Calculated properties

r²SCAN+rVV10 predicts that technetium bromide (TcBr3) (C2/c) has a heat of formation of -0.50 eV per atom.
r²SCAN+U gives lithium iron fluoride (LiFeF4) (I41/a) a volume per atom of 10.2 Å^3/atom.
r²SCAN+U predicts that iron fluoride (FeF4) (I4/m) has a heat of formation of -2.06 eV per atom.
HSE06 hybrid DFT gives lead lutetium copper sulfide (PbLuCuS3) (R3m) a calculated band gap of 1.74 eV.
r²SCAN+U gives cubic perovskite KVF3 a ρ_calc of 3.45 g cm⁻³ and an E_hull (compound itself excluded from the hull) of -30 meV per atom.
constrained RPA (on r²SCAN's bands without spin) gives potassium silver fluoride (K2AgF4) (P21/c) (bands: r2scan) a constrained-RPA on-site interaction U for the frontier d manifold of 3.0 eV, a U/W (cRPA, frontier d bands) of 6.50 and an energy cost of moving an electron between two ions divided by the hopping broadening of its orbitals of 6.57.
r²SCAN+rVV10 predicts that rubidium copper aluminum telluride (Rb4CuAlTe4) (I222) has a total magnetic moment per atom of 0.00 μB/atom.
DFT (PBE) gives thallium holmium telluride (TlHoTe2) (R-3m) a volume per atom of 35.0 Å^3/atom.
r2SCAN meta-GGA predicts that potassium lithium europium phosphide (KLi3Eu2P3) (P-6m2) has a volume per atom of 22.0 Å^3/atom.
r²SCAN+U+rVV10 predicts that RuMoCl6 (R32) has a site magnetic moment (max.) of 2.13 μ_B, a μ_0M_s of 0.13 T, a magnitude of the spin polarisation of the Fermi-level density of states of 100 % and an energy advantage of parallel spin alignment over the best alternative arrangement of 4 meV per magnetic atom.
r²SCAN+rVV10 gives rubidium copper bromide (Rb4Cu4Br11) (P4/mmm) a compression modulus of 32 GPa.
r2SCAN meta-GGA predicts that Lu2NbO5(OH) (P1) has a ρ_calc of 8.02 g cm⁻³, an E_hull (compound itself excluded from the hull) of 32 meV per atom and a cohesive energy (E_coh) of 6.61 eV per atom.